Relaxed structures from a DFT study of Si at the Σ11 (332)[1-10] symmetric tilt grain boundary in fcc Cu

They can include metastable forms and reference structures, such as a clean host or a free molecule. Learned potentials proposed many of the starting structures, and made any amorphous part.

A bicrystal and its third vector (Cu247Si), relaxed in r2SCAN:
248
Lattice="10.1135 0 -0.0001 5.0567 11.8591 -0.0003 -0.0002 -0.0006 24.1242" pbc="T T T"
Cu 1.265 0.145 0.595
Cu 3.793 0.145 0.594
Cu 6.321 0.146 0.594
Cu 8.85 0.145 0.594
Cu 2.529 2.315 0.647
Cu 5.057 2.315 0.647
Cu 7.586 2.315 0.647
Cu 10.114 2.315 0.647
Cu 3.793 4.417 1.07
Cu 6.321 4.417 1.069
Cu 8.85 4.417 1.07
Cu 11.378 4.417 1.07
Cu 5.057 6.718 1.414
Cu 7.586 6.718 1.414
Cu 10.114 6.718 1.414
Cu 12.642 6.718 1.414
Cu 6.321 8.96 1.498
Cu 8.85 8.96 1.498
Cu 11.378 8.96 1.498
Cu 13.907 8.96 1.497
Cu 5.058 10.945 2.369
Cu 7.585 10.945 2.369
Cu 10.114 10.946 2.368
Cu 12.642 10.946 2.368
Cu 1.265 1.309 2.701
Cu 3.793 1.308 2.699
Cu 6.322 1.308 2.699
Cu 8.85 1.309 2.699
Cu 2.529 3.452 2.986
Cu 5.057 3.453 2.987
Cu 7.586 3.453 2.987
Cu 10.114 3.452 2.986
Cu 3.793 5.654 3.3
Cu 6.322 5.653 3.299
Cu 8.85 5.654 3.299
Cu 11.378 5.654 3.299
Cu 5.057 7.884 3.582
Cu 7.587 7.884 3.582
Cu 10.115 7.884 3.581
Cu 12.643 7.884 3.582
Cu 6.322 9.932 4.196
Cu 8.851 9.934 4.193
Cu 11.378 9.936 4.193
Cu 13.906 9.935 4.193
Cu 2.529 0.229 4.616
Cu 5.058 0.23 4.618
Cu 7.586 0.23 4.618
Cu 10.114 0.229 4.616
Cu 1.265 2.412 4.924
Cu 3.793 2.411 4.921
Cu 6.322 2.411 4.922
Cu 8.851 2.411 4.921
Cu 2.53 4.595 5.213
Cu 5.058 4.595 5.214
Cu 7.587 4.595 5.214
Cu 10.115 4.595 5.212
Cu 3.793 6.786 5.528
Cu 6.323 6.787 5.524
Cu 8.852 6.786 5.528
Cu 11.379 6.787 5.525
Cu 5.054 8.891 6.04
Cu 7.59 8.891 6.04
Cu 10.116 8.893 6.038
Cu 12.642 8.893 6.038
Cu 6.322 11.004 6.533
Cu 8.85 11.005 6.536
Cu 11.379 11.006 6.538
Cu 13.907 11.005 6.536
Cu 2.529 1.34 6.842
Cu 5.058 1.341 6.845
Cu 7.587 1.341 6.845
Cu 10.115 1.339 6.842
Cu 3.794 3.525 7.135
Cu 6.323 3.526 7.139
Cu 8.852 3.525 7.134
Cu 11.38 3.529 7.141
Cu 2.529 5.706 7.448
Cu 5.06 5.708 7.445
Cu 7.586 5.708 7.445
Cu 10.117 5.706 7.447
Cu 8.86 7.85 7.893
Cu 3.785 7.85 7.894
Cu 6.322 7.854 7.878
Cu 11.379 7.854 7.886
Cu 5.059 9.907 8.48
Cu 7.585 9.906 8.48
Cu 10.114 9.911 8.482
Cu 12.643 9.911 8.482
Cu 1.265 0.274 8.753
Cu 3.792 0.278 8.757
Cu 6.322 0.281 8.759
Cu 8.852 0.278 8.758
Cu 2.533 2.477 9.065
Cu 5.06 2.478 9.072
Cu 7.587 2.478 9.072
Cu 10.114 2.476 9.066
Cu 3.809 4.621 9.352
Cu 6.323 4.623 9.365
Cu 8.836 4.621 9.352
Cu 11.379 4.621 9.373
Cu 5.057 6.844 9.704
Cu 7.588 6.845 9.704
Cu 10.133 6.838 9.736
Cu 12.626 6.838 9.736
Cu 3.797 8.839 10.56
Cu 6.322 8.835 10.564
Cu 8.846 8.839 10.561
Cu 11.379 8.867 10.554
Cu 5.059 11.076 10.647
Cu 7.586 11.076 10.647
Cu 10.112 11.083 10.648
Cu 12.646 11.083 10.649
Cu 1.268 1.503 10.975
Cu 3.797 1.514 10.987
Cu 6.325 1.512 10.987
Cu 8.853 1.513 10.987
Cu 2.531 3.602 11.414
Cu 5.063 3.607 11.42
Cu 7.584 3.607 11.421
Cu 10.116 3.602 11.415
Si 11.38 5.704 11.472
Cu 3.798 5.772 11.473
Cu 6.323 5.781 11.473
Cu 8.848 5.772 11.473
Cu 5.06 9.556 12.708
Cu 7.583 9.555 12.708
Cu 10.114 9.555 12.708
Cu 12.643 9.555 12.708
Cu 6.322 11.724 12.658
Cu 8.849 11.722 12.657
Cu 11.378 11.724 12.657
Cu 13.908 11.722 12.658
Cu 11.378 7.42 13.044
Cu 6.321 7.448 13.129
Cu 3.81 7.457 13.123
Cu 8.833 7.456 13.124
Cu 5.059 5.138 13.48
Cu 7.585 5.138 13.479
Cu 2.525 5.15 13.47
Cu 10.119 5.151 13.469
Cu 1.266 2.888 13.581
Cu 3.794 2.897 13.559
Cu 6.323 2.894 13.568
Cu 8.851 2.897 13.559
Cu 2.531 0.91 14.436
Cu 5.057 0.911 14.433
Cu 7.587 0.911 14.434
Cu 10.113 0.91 14.436
Cu 6.321 10.553 14.763
Cu 8.85 10.552 14.761
Cu 11.378 10.554 14.761
Cu 13.906 10.551 14.762
Cu 10.122 8.401 15.025
Cu 12.634 8.401 15.026
Cu 5.058 8.409 15.051
Cu 7.585 8.409 15.05
Cu 3.792 6.21 15.358
Cu 6.321 6.208 15.364
Cu 8.849 6.21 15.357
Cu 11.378 6.214 15.361
Cu 2.529 3.982 15.636
Cu 5.058 3.978 15.645
Cu 7.586 3.978 15.645
Cu 10.115 3.982 15.635
Cu 1.265 1.927 16.254
Cu 3.793 1.926 16.254
Cu 6.322 1.925 16.255
Cu 8.85 1.926 16.254
Cu 5.058 11.632 16.683
Cu 7.586 11.632 16.683
Cu 10.114 11.63 16.681
Cu 12.643 11.63 16.681
Cu 8.854 9.449 16.979
Cu 11.379 9.448 16.977
Cu 13.904 9.449 16.979
Cu 6.322 9.452 16.985
Cu 5.056 7.268 17.277
Cu 7.586 7.268 17.277
Cu 10.114 7.27 17.271
Cu 12.642 7.27 17.272
Cu 3.793 5.077 17.585
Cu 6.322 5.077 17.588
Cu 8.851 5.078 17.584
Cu 11.379 5.078 17.586
Cu 2.529 2.969 18.093
Cu 5.057 2.968 18.095
Cu 7.586 2.968 18.095
Cu 10.114 2.969 18.092
Cu 1.264 0.857 18.602
Cu 3.793 0.856 18.601
Cu 6.321 0.856 18.6
Cu 8.849 0.856 18.601
Cu 5.056 10.52 18.908
Cu 7.587 10.52 18.908
Cu 10.115 10.52 18.907
Cu 12.642 10.52 18.907
Cu 3.791 8.338 19.199
Cu 6.32 8.337 19.2
Cu 8.85 8.338 19.198
Cu 11.377 8.338 19.198
Cu 5.056 6.159 19.507
Cu 7.586 6.159 19.506
Cu 10.113 6.159 19.504
Cu 12.642 6.159 19.504
Cu 3.792 4.008 19.936
Cu 6.321 4.008 19.936
Cu 8.85 4.008 19.935
Cu 11.378 4.007 19.936
Cu 2.528 1.955 20.544
Cu 5.057 1.955 20.544
Cu 7.585 1.955 20.544
Cu 10.114 1.955 20.543
Cu 6.321 11.58 20.824
Cu 8.85 11.581 20.825
Cu 11.378 11.581 20.824
Cu 13.906 11.581 20.824
Cu 5.056 9.38 21.135
Cu 7.586 9.38 21.135
Cu 10.114 9.381 21.134
Cu 12.641 9.381 21.135
Cu 3.793 7.238 21.424
Cu 6.321 7.237 21.425
Cu 8.85 7.238 21.424
Cu 11.378 7.237 21.423
Cu 2.529 5.018 21.758
Cu 5.057 5.018 21.759
Cu 7.586 5.018 21.759
Cu 10.114 5.018 21.757
Cu 3.793 3.031 22.626
Cu 6.321 3.031 22.626
Cu 8.849 3.031 22.626
Cu 11.378 3.03 22.626
Cu 2.528 0.788 22.71
Cu 5.057 0.787 22.711
Cu 7.585 0.787 22.711
Cu 10.114 0.788 22.71
Cu 6.321 10.345 23.054
Cu 8.849 10.344 23.053
Cu 11.378 10.345 23.053
Cu 13.906 10.344 23.053
Cu 3.793 6.076 23.531
Cu 6.321 6.076 23.531
Cu 8.849 6.076 23.531
Cu 11.378 6.075 23.53
Cu 5.057 8.244 23.478
Cu 7.585 8.244 23.478
Cu 10.114 8.244 23.477
Cu 12.642 8.244 23.477

A bicrystal and its third vector (Cu61Si), relaxed in r2SCAN:
62
Lattice="2.5284 0 0 0 11.8591 0.017 0.0004 0.0346 24.0879" pbc="T T T"
Cu 1.266 0.139 0.597
Cu 0.002 2.316 0.639
Cu 1.266 4.42 1.063
Cu 0.001 6.729 1.415
Cu 1.265 8.97 1.499
Cu 0.001 10.948 2.378
Cu 1.266 1.321 2.687
Cu 0.002 3.464 2.977
Cu 1.266 5.664 3.295
Cu 0.001 7.889 3.587
Cu 1.265 9.931 4.208
Cu 0.001 0.242 4.599
Cu 1.265 2.429 4.905
Cu 0.002 4.613 5.202
Cu 1.266 6.799 5.534
Cu 0.001 8.887 6.07
Cu 1.266 11.018 6.51
Cu 0.001 1.359 6.813
Cu 1.266 3.552 7.119
Cu 0.002 5.727 7.448
Cu 1.266 7.847 7.947
Cu 0.002 9.931 8.455
Cu 1.266 0.292 8.714
Cu 0.001 2.489 9.03
Cu 1.266 4.629 9.346
Cu 0.002 6.844 9.828
Cu 1.266 8.921 10.526
Cu 0.002 11.126 10.619
Cu 1.266 1.516 10.924
Cu 0.002 3.583 11.413
Si 1.267 5.665 11.484
Cu 1.266 11.779 12.634
Cu 0.001 9.615 12.683
Cu 1.266 7.482 12.993
Cu 0.002 5.214 13.46
Cu 1.266 2.94 13.612
Cu 0.002 0.943 14.419
Cu 1.266 10.598 14.734
Cu 0.001 8.441 14.968
Cu 1.266 6.275 15.339
Cu 0.001 4.052 15.635
Cu 1.266 1.985 16.226
Cu 0.002 11.68 16.655
Cu 1.266 9.495 16.933
Cu 0.001 7.33 17.241
Cu 1.266 5.144 17.573
Cu 0.001 3.032 18.067
Cu 1.266 0.914 18.565
Cu 0.001 10.575 18.868
Cu 1.266 8.401 19.164
Cu 0.001 6.226 19.482
Cu 1.265 4.072 19.915
Cu 0.002 2.013 20.503
Cu 1.266 11.642 20.784
Cu 0.001 9.447 21.099
Cu 1.265 7.307 21.393
Cu 0.001 5.088 21.736
Cu 1.266 3.089 22.58
Cu 0.002 0.851 22.673
Cu 1.265 10.417 23.014
Cu 0.001 8.322 23.442
Cu 1.265 6.157 23.501
